Within DFT-LDA, Cs4I3Cl [Im-3m] is found to have an enthalpy of formation of -1.91 eV/atom.

Within r2SCAN+rVV10, In3La [Pm-3m] (remark: doubtful: it includes the strain energy of another functional's geometry) is found to have an enthalpy of formation of -0.60 eV/atom. In experiments on it, the formation enthalpy is -49.94 kcal/mol, or -0.5414 eV/atom (AuCu3 type, 298 K, DTA).